Calculated properties

Task: estimate the HSE06 hybrid DFT result for Ti substituting for Ge (site 1 of 2) in GeS2 (space group Fdd2) (1 in 12) (remark: doubtful: it includes the strain energy of another functional's geometry).
Answer: ΔE_sub -2.0 eV

Q: What does r²SCAN+rVV10 give for a N dopant on an O site (site 2 of 2) in a sheet of molybdenum(VI) dichloride dioxide (1-in-8 replacement) (remark: doubtful: it includes the strain energy of another functional's geometry)?
A: The ΔE_sub is 4.6 eV.

Q: What does LDA+SOC give for Cl substituting for S (next to 3 Sn) in WSn3S4Se4 (space group R3m) (1 in 8)?
A: The ΔE_sub is -1.4 eV.

Task: estimate the DFT (PBEsol) result for a Zr dopant on a Ca site (next to 4 Au and 3 Pt) in Ca2PtAu (space group Amm2, orthorhombic) (1-in-12 replacement) (remark: doubtful).
Answer: ΔE_sub 0.4 eV

Task: estimate the BEEF-vdW result for an Al dopant on a Pt site (11-fold site) in LaPt6Ge3Si (space group P-6m2, hexagonal) (1-in-18 replacement).
Answer: ΔE_sub 0.8 eV

Task: estimate the r2SCAN meta-GGA result for a La dopant on a Sr site in SrPt4P6 (space group C2/c, monoclinic) (1-in-4 replacement).
Answer: ΔE_sub -0.3 eV

Q: What does DFT (PBEsol) give for a P dopant on a Se site (site 2 of 2) in Y5SbSe4 (space group C2/m, monoclinic) (1-in-20 replacement)?
A: The ΔE_sub is -0.2 eV.

Q: What does MACE-MPA-0 (machine-learned potential) give for a Si dopant on a Ge site in beta-molybdenum digermanide (space group I4/mmm, tetragonal) (1-in-18 replacement)?
A: The ΔE_sub is -0.4 eV.

Q: What does MACE-MPA-0 (machine-learned potential) give for a Pb dopant on a Ga site in Ga2Si2O7 (space group P2_1/c, monoclinic) (1-in-8 replacement)?
A: The ΔE_sub is 3.1 eV.

Task: estimate the r2SCAN meta-GGA result for a Mg dopant on a Zn site (8-fold site) in Au5AgZn4 (space group P4/mmm, tetragonal) (1-in-16 replacement).
Answer: ΔE_sub -0.8 eV

Task: estimate the r²SCAN+rVV10 result for Fe substituting for Mn in MnTe2 (space group P-3m1) (1 in 9) (remark: doubtful: it includes the strain energy of another functional's geometry).
Answer: ΔE_sub 1.4 eV

Task: estimate the SG4 result for a Br dopant on a Se site in Zr3S5Se (space group P1, triclinic) (1-in-4 replacement) (remark: doubtful: it includes the strain energy of another functional's geometry).
Answer: ΔE_sub -0.5 eV